According to DFT-PBEsol, cubic LaAlO3 [Pm-3m, no. 221] (biaxially strained by +0.5% in the (001) plane) has a conduction-band effective mass of 0.52 m_e. At the DFT (r2SCAN) level, wurtzite HgS [P63mc] (started as wurtzite) (remark: doubtful) shows a heat of formation of -0.19 eV atom⁻¹. In the lab, HgS (P3121) shows a formation enthalpy of -58.2 kJ/mol (298 K, red form). According to DFT-PBE, rhombohedral PbLa2TiO6 [R32, no. 155] (at 6 GPa) (remark: doubtful) has a conduction-band effective mass of 3.05 m_e. According to RPBE, CsRbCl2 [R-3m] has a computed band gap Eg of 4.84 eV. According to DFT-PBE, orthorhombic Zn2Pd3 [Fmmm, no. 69] (remark: doubtful: it relaxed to a cell whose proportions differ from the given one's by over 8%) has a mean density of states in a window of roughly ±0.4 eV centred on EF of 0.310 states/eV per atom. At the MACE-MPA-0 (machine-learned potential) level, tetragonal PbRu2SnO6 [P4/mmm, no. 123] shows a heat of formation of -1.01 eV atom⁻¹. At the PET-MAD-S 1.6 (machine-learned potential) level, monoclinic InGaAl2Sb4 [Cm, no. 8] shows a softest optical mode frequency at q = 0 (negative if unstable) of 39.39 1/cm. According to hybrid DFT (HSE06), CuAu-ordered In0.5Ga0.5Sb [P-4m2, no. 115] has a computed band gap Eg of 0.23 eV. As measured, In0.5Ga0.5Sb (alloy, F-43m) has a band gap of 0.43 eV. At the HSE06@PBE level, rhombohedral YBiTe3 [R3m, no. 160] (biaxially strained by +1.6% in the (0001) plane) shows a computed band gap Eg of 1.12 eV. At the MACE-MPA-0 (machine-learned potential) level, trigonal MoNiP2 [P-3m1, no. 164] (+1.6% equibiaxial strain in (0001), other strain components zero) shows an E_strained − E_unstrained of 7.423 meV atom⁻¹ and an average in-plane stress (tensile positive) of 5.243 GPa. At the DFT (LDA) level, Ga2TeSe [R3m] (-1% biaxial strain in the (0001) plane) shows an E_strained − E_unstrained of 1.626 meV atom⁻¹ and an average in-plane stress (tensile positive) of -1.016 GPa. At the DFT-PBEsol level, trigonal Mg3Cd3S5Se [P3m1, no. 156] (lattice fixed to that of Mg3Zn3S5Se) shows a computed band gap Eg of 1.36 eV. According to DFT (r2SCAN), SnSi2Ge3 [Imm2] has a heat of formation of 0.05 eV atom⁻¹. According to HSE03, monoclinic Sc5AlN6 [P2/m, no. 10] has a computed band gap Eg of 0.93 eV. At the DFT-PBEsol level, orthorhombic Co3Ag3Sn2 [Pmm2, no. 25] shows a computed band gap Eg of 0.00 eV. According to PET-MAD-S 1.6 (machine-learned potential), tetragonal YSc4N5 [I4/m, no. 87] (+2% equibiaxial strain in (110), other strain components zero) has an E_strained − E_unstrained of 12.55 meV atom⁻¹ and an average in-plane stress (tensile positive) of 8.039 GPa. At the r2SCAN+D3(BJ) level, orthorhombic Sr4Bi2PN [Amm2, no. 38] shows a mean atomic volume of 30.2 A^3/atom. At the DFT (r2SCAN) level, rhombohedral V2CSi [R-3m, no. 166] shows a density ρ of 5.159 g cm⁻³, an avg. NN distance rNN of 2.165 Å, a lattice parameter along the a axis of 2.879 Å, a unit cell dimension c of 19.10 Å and a mean bond length between the V site and its 3 nearest neighbours of 2.004 Å. According to revPBE, cubic Y3GaC [Pm-3m, no. 221] has a heat of formation of -0.54 eV atom⁻¹. At the PBE+D3(BJ) level, rocksalt SnP (under uniaxial strain of +4.5% in the [001] direction, other dimensions fixed) (remark: without LO-TO splitting) shows a top zone-centre optical mode of 152 1/cm. According to DFT (r2SCAN), orthorhombic SnGeSi [Pmm2, no. 25] has a mean atomic volume of 25.5 A^3/atom. At the DFT-PBE level, tetragonal VNbO4 [P-42_1m, no. 113] (treated as non-magnetic) shows a relative energy vs. FM start of 378.4 meV per V atom. At the rSCAN level, a 2D sheet of ZrSSe (remark: doubtful) shows an IP of 6.24 eV. At the SevenNet-l3i5 (machine-learned potential) level, orthorhombic K2PdBr3Cl [Amm2, no. 38] shows a mean atomic volume of 34.8 A^3/atom. According to HSE06@PBE, ZnSe [F-43m] (on the lattice of ZnS) has a computed lowest direct band-gap energy E_dir of 3.146 eV. Experimentally, unstrained ZnSe (wurtzite, P63mc) has a band gap of 2.8 eV (300 K, direct). At the DFT (r2SCAN) level, wurtzite CdSe (remark: without LO-TO splitting) shows a top zone-centre optical mode of 185 1/cm. According to rev-vdW-DF2+U, rhombohedral MnZrO3 [R-3, no. 148] has a net magnetization of 0.00 μB/atom. According to DFT-PBEsol, monoclinic ordered Ge1.5Si1.5N4 [C2, no. 5] has a computed band gap Eg of 2.94 eV. At the hybrid DFT (HSE06) level, rutile TiO2 [P42/mnm] shows a computed band gap Eg of 3.32 eV. In experiments on it, the band gap is 3.0 eV (rutile, direct). According to PET-OMat-S (machine-learned potential), trigonal Zr10Pb7 [P-31m, no. 162] has a mean atomic volume of 23.9 A^3/atom. At the rev-vdW-DF2 level, trigonal ScGe2SbTe5 [P3m1, no. 156] (ε_[1-100] = -0.8%, uniaxial) shows a lattice parameter along the a axis of 4.191 Å, a unit cell dimension c of 17.10 Å, a density ρ of 6.034 g cm⁻³, an avg. NN distance rNN of 2.921 Å, a minimum distance from Sb to its nearest neighbors of 2.964 Å and a maximum distance from Sb to its first-shell neighbors of 3.263 Å. According to DFT-PBE, a 2D sheet of ordered Hg0.5Zn0.5Cl2 has an IP of 7.51 eV.